sublimation Ga2(C6H14NO)2(Me)4(s) → Ga2(C6H14NO)2(Me)4(g) (C6H14NO has SMILES CC(C)N([O-])C(C)C), molecular crystal, P-1, Z = 1 per primitive cell, hypothetical packing taken from the Al analogue | rev-vdW-DF2 (remark: this method missed its lab check on differences between like compounds; this functional's sublimation energies depend on the pseudopotentials) | electronic sublimation energy (no vibrational corrections) 129.5 kJ mol⁻¹ | ΔH_subl at T = 298 K 126.5 kJ mol⁻¹ | cohesive energy of the crystal relative to unrelaxed molecules 132.4 kJ mol⁻¹ | negative of the monomer deformation energy in the crystal (−E_def) -2.8 kJ mol⁻¹